Simulation summary

1. VNbO4 in I41md, no spin: PBEsol (remark: doubtful) energy relative to the ferromagnetic start 251.0 meV per V atom